{"compound": "Mo2SeTe3", "system": "sheet", "method": "r2SCAN", "remark": "doubtful", "WF [eV]": 4.57}
{"compound": "monoclinic YSc2AlN4", "space_group": "C2/m", "system": "neutral V_Sc center, supercell of 32 atoms", "method": "PBEsol", "remark": "doubtful: the moment doesn't fit the electron count, so bands are partly filled on this k-mesh", "net magnetic moment of the simulation cell (spin only) [μ_B]": 1.384, "largest on-site spin moment [μ_B]": 0.253}
{"compound": "trigonal TaSn2S3Se3", "space_group": "P3m1", "method": "HSE06+D3(BJ)", "bulk modulus K [GPa]": 47}
{"compound": "tetragonal ZrTi4", "space_group": "I4/m", "system": "(101) surface, thickness t = 10.5 Å", "method": "r2SCAN", "average nearest-neighbour interatomic distance [Å]": 2.760, "height difference between the highest and lowest nuclei in the film [Å]": 9.232, "closest atom–atom distance [Å]": 2.667}